[DFT (PBEsol)] rhombohedral Mo2Nb3TaTi (space group R3m), 1 + 1 superlattice: mean density of states in a window of roughly ±0.4 eV centred on EF = 1.089 states/eV per atom, highest zone-center phonon frequency of the computed cell = 248.5 1/cm
[PET-MAD-S 1.6 (machine-learned potential)] monoclinic Ag2HfHgLi2 (space group Cm) (remark: doubtful: it relaxed to a cell whose proportions differ from the given one's by over 8%): V/N = 18.0 Å^3/atom